Within PBEsol, HfZr2Co9 [R-3m] (+2% biaxial strain in the (0001) plane) is found to have a density of states within about 0.4 eV of the Fermi level of 1.576 states/eV per atom, an energy relative to the unstrained cell of 13.46 meV/atom and a mean in-plane stress, positive in tension of 8.078 GPa.
Within PBEsol, Pt3PbSb2 [#63] is found to have a density of states within about 0.4 eV of the Fermi level of 0.457 states/eV per atom.
Zr2TiCo3Cu6 [#65] was studied in HSE06, where its density of states within about 0.4 eV of the Fermi level equals 0.272 states/eV per atom.
Ag8CuSn3 [#156] (at 2 GPa) was studied in HSE06+D3(BJ) (remark: doubtful), where its density of states within about 0.4 eV of the Fermi level equals 0.230 states/eV per atom.
Within HSE06, Nb4Mn4Ni4GaSi3 [#215] is found to have a density of states within about 0.4 eV of the Fermi level of 0.639 states/eV per atom, a spin polarisation near the Fermi level of -66.32 % and a largest spin moment on one atom of 3.455 μB.
In7AlP8 [Pmm2] was studied in HSE06 (remark: doubtful: the cells may differ in a second way, such as a distortion that only some of them made, so their differences needn't come from the stated change), where its density of states within about 0.4 eV of the Fermi level equals 0.260 states/eV per atom.
Pt2Ni3TiAl6 [#38] (uniaxial [100] strain of +1.5%) was studied in rMS-RPBEl (remark: doubtful: the average over energy may be far from the value at the Fermi level itself, and can even change the other way), where its density of states within about 0.4 eV of the Fermi level equals 0.452 states/eV per atom.
Fe3Au8 [#12] (spin-paired calculation) was studied in r²SCAN+rVV10 (remark: doubtful: the average over energy may be far from the value at the Fermi level itself, and can even change the other way), where its density of states within about 0.4 eV of the Fermi level equals 1.499 states/eV per atom.
Within r²SCAN, Ba6NiAu [#163] (fixed Ba6NiCu cell) is found to have a density of states within about 0.4 eV of the Fermi level of 0.907 states/eV per atom, a shear modulus (Hill average) of 7.33 GPa, a Young's modulus (Hill average) of 18.56 GPa, an elastic constant C11 of 22.64 GPa, an elastic constant C12 of 8.07 GPa and an elastic constant C13 of 7.30 GPa.
Mg3CdIr4Rh4Al4 [#215] was studied in PBEsol (remark: doubtful), where its density of states within about 0.4 eV of the Fermi level equals 0.355 states/eV per atom.
Fe2Pt5Zn [#139] (spin-paired calculation) was studied in r²SCAN, where its density of states within about 0.4 eV of the Fermi level equals 1.210 states/eV per atom and its energy relative to the ferromagnetic start equals 1478 meV per Fe atom.
Within r²SCAN, CrMnPt4Al2 [#99] is found to have a density of states within about 0.4 eV of the Fermi level of 0.399 states/eV per atom and a largest spin moment on one atom of 3.935 μB.